We ran the study of doping limits (r2SCAN+rVV10, against HSE06's band edges) on GeSb2Te4 (space group R3m) and found that its E_CBM − E_pin for n-type doping is 0.62 eV and its EF − EV at the p-type doping limit is -0.13 eV.
When InMg2CuS4 (space group I-42m, tetragonal) is calculated with the study of doping limits (r2SCAN+rVV10, against HSE06's band edges), the E_CBM − E_pin for n-type doping is 0.58 eV, the EF − EV at the p-type doping limit is 0.86 eV and the lesser of the p-type doping limit above EV and the n-type doping limit below EC is 0.58 eV.
When lithium zinc thiophosphate (space group I-4, tetragonal) is calculated with the study of doping limits (r2SCAN, against HSE06's band edges), the E_CBM − E_pin for n-type doping is 1.90 eV, the EF − EV at the p-type doping limit is 0.89 eV and the higher of the two doping limits, each measured into the gap from its band edge is 1.90 eV.
When Ga8Sr8O19 (space group Cm, monoclinic) is calculated with the study of doping limits (r2SCAN, against HSE06's band edges), the E_CBM − E_pin for n-type doping is 0.72 eV and the EF − EV at the p-type doping limit is 1.62 eV.
We ran the study of doping limits (r2SCAN, against HSE06's band edges) on ordered Mg0.125Cd0.875O (space group P3m1, trigonal) and found that its E_CBM − E_pin for n-type doping is -2.09 eV and its EF − EV at the p-type doping limit is 0.45 eV.
When IrSnSe (space group P21/c, monoclinic) is calculated with the study of doping limits (r2SCAN+rVV10, against HSE06's band edges), the E_CBM − E_pin for n-type doping is -0.39 eV and the EF − EV at the p-type doping limit is -0.35 eV.
When ZrY2O5 (space group Cmc21, orthorhombic) is calculated with the study of doping limits (r2SCAN, against HSE06's band edges), the E_CBM − E_pin for n-type doping is 1.13 eV and the EF − EV at the p-type doping limit is 2.23 eV.
When SrTlPS4 (space group Pnma, orthorhombic) is calculated with the study of doping limits (r2SCAN, against HSE06's band edges), the E_CBM − E_pin for n-type doping is 0.92 eV.
When double perovskite LuBa2SbO6 is calculated with the study of doping limits (r2SCAN, against HSE06's band edges), the E_CBM − E_pin for n-type doping is 1.409 eV and the EF − EV at the p-type doping limit is 0.74 eV.
When GaZnAgTe3 (space group Cm, monoclinic) is calculated with the study of doping limits (r2SCAN, against HSE06's band edges), the E_CBM − E_pin for n-type doping is 0.328 eV and the EF − EV at the p-type doping limit is -0.21 eV.
We ran the study of doping limits (r2SCAN, against HSE06's band edges) on In2CuAgTe4 (space group I-4, tetragonal) and found that its E_CBM − E_pin for n-type doping is 0.12 eV and its EF − EV at the p-type doping limit is -0.15 eV.
We ran the study of doping limits (r2SCAN+rVV10, against HSE06's band edges) on Ga4GeSb2Se (space group I-42m, tetragonal) and found that its E_CBM − E_pin for n-type doping is 0.40 eV, its EF − EV at the p-type doping limit is 0.08 eV and its lesser of the p-type doping limit above EV and the n-type doping limit below EC is 0.08 eV.
We ran the study of doping limits (r2SCAN, against HSE06's band edges) on Ge(TeO3)2 (space group P21/c) and found that its E_CBM − E_pin for n-type doping is 1.09 eV and its EF − EV at the p-type doping limit is 1.84 eV.
When La2ZnO4 (space group Pnma) is calculated with the study of doping limits (r2SCAN, against HSE06's band edges), the E_CBM − E_pin for n-type doping is 0.87 eV, the EF − EV at the p-type doping limit is 1.16 eV and the lesser of the p-type doping limit above EV and the n-type doping limit below EC is 0.87 eV.
We ran the study of doping limits (r2SCAN, against HSE06's band edges) on ZnBe2Te3 (space group Cc) and found that its E_CBM − E_pin for n-type doping is 0.87 eV and its EF − EV at the p-type doping limit is -0.80 eV.
We ran the study of doping limits (r2SCAN+rVV10, against HSE06's band edges) on zinc-blende cadmium selenide and found that its E_CBM − E_pin for n-type doping is -0.88 eV and its EF − EV at the p-type doping limit is -0.19 eV.